First-principles data

ωB97M-V//ωB97X-D3(BJ) gives gaseous Te(tBu)Cl (name: (tert-butyl)chlorotellurium) a Te 5p AO contribution to the ionized MO (vertical ionization) of 87 %, a Cl 3p AO contribution to the ionized MO (vertical ionization) of 10 % and a hole-orbital RMS radius (vertical ionisation) of 1.8 Å.